We ran HSE06 on r2SCAN geometries on a Zn atom (bonded to 4 O; 3.45 Å from the defect) at an O vacancy holding one H (charge -1; as H on metal; the missing O was bonded to 2 In, 1 Ga and 1 Zn; nearest metals In at 1.3 Å, In at 2.1 Å, Ga at 2.3 Å, Zn at 2.7 Å and Ga at 3.4 Å) in amorphous InGaZnO4 (cooled at 3 K/ps) (remark: such values missed their lab check; a learned potential made the glass; metals trap two of the electrons, and in HSE06 such forms are almost never as stable as charge +1) and found that its ⁶⁷Zn C_Q is 26.3 MHz.

We ran RPBE//rev-vdW-DF2 on the dissociation of adsorbed C2H6 into adsorbed C2H5 and H on the Co/Si-terminated CoSi(100) surface (remark: the reactant is unbound in this method, so this means little) and found that its activation energy (Ea) relative to the adsorbed reactant state is 0.85 eV.

We ran LDA on r2SCAN+rVV10 geometries on a free-standing (111) film of 6 cation layers cut from polar orthorhombic (Pca21) HfO2 (polar axis c, 1×2 cell, with 2 × (OH⁻ added on the positive face and H⁺ added on the negative face) per 90 Å² cell) (remark: not checked against measurements) and found that its surface energy (mean of both faces, relative to the crystal and free H2O at 0 K) is 1.17 J/m^2, its formation energy relative to monoclinic P21/c bulk and gas-phase H2O at 0 K is 320.9 meV per cation, its total energy of the corresponding bulk phase relative to the bulk m-phase (P21/c) is 48.6 meV per cation and its ΔE per surface charge pair added by H2O uptake, vs. the bare slab (negative if favorable) is -3.046 eV.

We ran LAK + Landauer transport on a junction of two C11b MoSi2(110) leads separated by 7 atomic planes of Ta-terminated NaCl-type TaN(111) (listed from the bottom up, matched at 3:7:3 surface cells, strained by up to 3.3%, each crystal's close-packed rows turned from the last one's by 19° then 19°) (remark: the same calculation in r2SCAN missed its lab check on sharp joins of pure metals; an idealized interface; sensitive to the cell, as the crystal has few channels; a lower structure may exist) and found that its resistance-area product is 14.6 fΩ m², its mean electron reflectivity is 61.0 % and its specific Landauer conductance (per unit area) is 0.04175 ×10¹⁵ S/m².

We ran ωB97M-V//ωB97X-D3(BJ) on the fragmentation of an isolated Si2H5 molecule into SiH2⁻ and SiH3 upon electron attachment (remark: not checked against measurements) and found that its thermochemical reaction threshold ΔE(0 K) is 1.33 eV.

We ran r2SCAN on r2SCAN+rVV10 geometries on a Zr atom (bonded to 4 Cl, and to 2 Ir of the surface) of intact adsorbed ZrCl4 on adsorbate-free Ir(111) (coverage 0.98 per nm²) and found that its Bader atomic charge q(Zr) in the electronic ground state is 2.13 e, its Bader charge of Zr with the core hole (hole charge included) is 1.87 e and its extra electrons in the adsorbate's Bader volumes with the core hole relative to the ground state (overestimate of charge transfer) is 1.05.

When O vacancy in the vicinity of the a-SiO2/a-Al2O3 interface (5.2 Å into the amorphous Al2O3 from interface 1, at a site bonded to 4 Al) is calculated with HISS (remark: one site in one model; a metastable level in HSE06; includes a wider rearrangement of the stack; not converged with the cell's size; the same calculation in HSE06 missed its lab check), the thermodynamic transition level ε(+1/0) relative to the valence band maximum of amorphous Al2O3 is 4.46 eV.

We ran RPBE on the Hf atom adsorbed on the Al-terminated (112) surface of D0_22 Al3Hf (top atoms shifted to the lowest form found in the cut's own cell) (remark: the same calculation in r2SCAN missed its lab check on pure metals' adatoms; its lowest form is Hf on Al's site plus Al adatom; a lower path may exist; no saddle was resolved above the path's highest minimum; the saddle point is unconfirmed; uses lower magnetic states in which it wasn't relaxed) and found that its E‡ for migration at right angles to [11-1], relative to the unreconstructed defect configuration is 0.51 eV.